Calculated properties

crystal; symmetry; system; theory; remark; result
IrZnIn2; P63/mmc; -; r²SCAN; -; near-Fermi-level density of states (DOS, window half-width ≈ 0.2 eV) 0.214 states/eV per atom
β-U2N3; -; (10-11) surface, 8.3 Å thin film; r²SCAN; -; "near-Fermi-level density of states (DOS, window half-width ≈ 0.2 eV) 0.533 states/eV per atom; spin polarisation of the electronic states near the Fermi level 97.73 %; largest single-site spin moment (m_max) 1.848 μB"
TiNb3; Fm-3m; (110) surface, 18.4 Å thin film; GGA-PBEsol; doubtful; near-Fermi-level density of states (DOS, window half-width ≈ 0.2 eV) 1.678 states/eV per atom
SrLa4Se5; I4/mmm; (110) surface, 9.1 Å thin film; GGA-PBEsol; -; near-Fermi-level density of states (DOS, window half-width ≈ 0.2 eV) 0.482 states/eV per atom
BaMnRuP2; I-4m2; -; r²SCAN; -; "near-Fermi-level density of states (DOS, window half-width ≈ 0.2 eV) 0.427 states/eV per atom; spin polarisation of the electronic states near the Fermi level -25.64 %; largest single-site spin moment (m_max) 2.666 μB"
Hf3Rh2CuGaAl2; Amm2; (010) surface, 6.2 Å thin film; LDA; doubtful; near-Fermi-level density of states (DOS, window half-width ≈ 0.2 eV) 0.885 states/eV per atom
V6Mo2Mn; C2/m; (010) surface, 8.5 Å thin film; MS-B86bl; -; near-Fermi-level density of states (DOS, window half-width ≈ 0.2 eV) 1.028 states/eV per atom
AlB2-type YB2; P6/mmm; (10-11) surface, 6.8 Å film; GGA-PBEsol; -; near-Fermi-level density of states (DOS, window half-width ≈ 0.2 eV) 0.465 states/eV per atom
Ag3O4; P21/c; (010) surface, 9.2 Å thin film; vdW-DF-C09; -; near-Fermi-level density of states (DOS, window half-width ≈ 0.2 eV) 0.543 states/eV per atom
WRuO4; Cmmm; -; LDA; -; near-Fermi-level density of states (DOS, window half-width ≈ 0.2 eV) 0.482 states/eV per atom
CaVB4; P6/mmm; (11-20) surface, 7.6 Å thin film; r²SCAN; -; near-Fermi-level density of states (DOS, window half-width ≈ 0.2 eV) 0.292 states/eV per atom
Sc3Te4; C2/m; (001) surface, 12.6 Å thin film; EV93; -; near-Fermi-level density of states (DOS, window half-width ≈ 0.2 eV) 0.536 states/eV per atom
BaMg3; Fm-3m; (110) surface, 16.5 Å thin film; r²SCAN; -; near-Fermi-level density of states (DOS, window half-width ≈ 0.2 eV) 0.709 states/eV per atom
Hf2CoSn; P21/m; (010) surface, 3.6 Å thin film; GGA-PBEsol; -; near-Fermi-level density of states (DOS, window half-width ≈ 0.2 eV) 0.927 states/eV per atom
Mo2VS3Se3; Cm; sheet, 1 layer; SCAN+rVV10; -; near-Fermi-level density of states (DOS, window half-width ≈ 0.2 eV) 0.411 states/eV per atom
Ti5MoRu4; P4/mmm; (101) surface, 12.0 Å thin film; r²SCAN; -; near-Fermi-level density of states (DOS, window half-width ≈ 0.2 eV) 0.542 states/eV per atom